Calculated properties

N₂O adsorbed on Cl-precovered Ru(0001) with 5.9 Cl atoms per nm², 1.02 nm² cell; rev-vdW-DF2 (remark: this method missed its lab check on clean surfaces; an adsorbed state may be short-lived); change in adsorption energy from the clean surface (positive if weaker) 0.54 eV
Rh(hfac)(CO)2 adsorbed on Rh(211) precovered with 10.1 H per nm², 1.78 nm² cell, hfac: hexafluoroacetylacetonate; r2SCAN+rVV10//rev-vdW-DF2 (remark: the same calculation in rev-vdW-DF2 missed its lab check on clean surfaces; the slab's lower magnetic state isn't used; it binds differently on the clean surface); change in adsorption energy from the clean surface (positive if weaker) 0.80 eV
SiCl₄* on acac-precovered Si-terminated CoSi₂(111) (3.4 acac per nm²), 1.49 nm² cell, acac: acetylacetonate; RPBE//rev-vdW-DF2 (remark: the same calculation in rev-vdW-DF2 missed its lab check on clean surfaces; the surface itself rearranges; the layer rearranges into a lower form than its reference; the layer has a lower arrangement that the search missed; the clean surface's cell may differ in width); change in adsorption energy from the clean surface (positive if weaker) -0.04 eV
SiCl₄ adsorbed on a Ni/Si-terminated NiSi(111) slab already carrying 0.6 iPr-dad per nm², 1.54 nm² cell, iPr-dad: 1,4-diisopropyl-1,4-diazabutadiene; rev-vdW-DF2 (remark: this method missed its lab check on clean surfaces; the clean surface's cell may differ in width); change in adsorption energy from the clean surface (positive if weaker) -0.10 eV
HI on ethylbenzene-modified Mo(110) (1.7 ethylbenzene molecules nm⁻²), 1.75 nm² cell, PhEt: ethylbenzene; RPBE//rev-vdW-DF2 (remark: the same calculation in rev-vdW-DF2 missed its lab check on clean surfaces; an adsorbed state may be short-lived; the search may have missed a lower arrangement of the layer; the clean surface's cell may differ in width); change in adsorption energy from the clean surface (positive if weaker) 0.31 eV
NH₃* on Ir(211) at an EtCp precoverage of 1.6 nm⁻², 1.82 nm² cell; rev-vdW-DF2 (remark: this method missed its lab check on clean surfaces; the clean surface's cell may differ in width); change in adsorption energy from the clean surface (positive if weaker) 0.33 eV
Al(CH3CH(CH2)CH3)3 adsorbed on Al-terminated RuAl(100) precovered with 1.9 (EtCp) per nm², 1.61 nm² cell; RPBE//rev-vdW-DF2 (remark: the same calculation in rev-vdW-DF2 missed its lab check on clean surfaces; the layer rearranges into a lower form than its reference; it binds differently on the clean surface); change in adsorption energy from the clean surface (positive if weaker) 0.46 eV
TaBr₅(ads) on Al₃Ta(110) (Al-term., 5.0 C₂H₅/nm² preadsorbed), 1.4 nm² cell; RPBE//rev-vdW-DF2 (remark: the same calculation in rev-vdW-DF2 missed its lab check on clean surfaces; it binds differently on the clean surface); change in adsorption energy from the clean surface (positive if weaker) 1.30 eV